Formula & Space group & Case & Theory & Effective mass of electrons [m0] \\
\hline
Cd$_3$Bi$_2$S$_2$Cl$_8$ & C2/m, No. 12 & - & rev-vdW-DF2 & 0.76 \\
MgCd2Zn3S6 & P3m1 & +1% biaxial strain in the (11-20) plane & HSE & 0.20 \\